Computed values

A C atom (bonded to 3 H and O) of intact adsorbed MeOH on α-quartz SiO2(0001) with 9.7 F per nm² (adsorption density 0.70 nm⁻²) was studied in r²SCAN on r²SCAN+rVV10 geometries, where its Bader atomic charge q(C) in the electronic ground state equals 0.46 e, its atoms-in-molecules (AIM) charge on C with the core vacancy present and its charge counted equals -0.60 e and its ΔN_Bader of the adsorbate (core-hole state minus ground state, overestimates charge transfer) equals 0.08.